Formula	Case	Theory	Remark	Result
α-cristobalite SiO2(101) with 4.9 single silanols per nm²	etch step (*NH)(*O)2SiF + CH3F(g) → (*O)2SiF2···*NH(CH3) (CH3F adding across the Si-N back bond; NH in place of one of the site's O neighbours), 1.63 nm² cell	r2SCAN+rVV10	not checked against measurements	binding energy of the reactant on the surface before reaction (negative if bound) -0.36 eV; ΔE$_{rxn}$ (separated reactants → product) -0.58 eV
H/Si(111)	reaction Si3H8(g) + H* → Si2H5* + SiH4(g) (exchange with a surface group; the molecule's Si atom gives one of its own H atoms to the leaving group, and takes the surface's) at a surface Si atom, slab area 1.15 nm² per cell	HSE06-D3(BJ)//r2SCAN+rVV10 with a ωB97M-V cluster correction	not checked against measurements	reactant E$_{ad}$ (negative for exothermic adsorption) -0.43 eV; net energy change from isolated reactants to isolated products -0.50 eV; energy of reaction with all products still adsorbed, relative to the isolated reactants -0.74 eV; gaseous product desorption energy 0.23 eV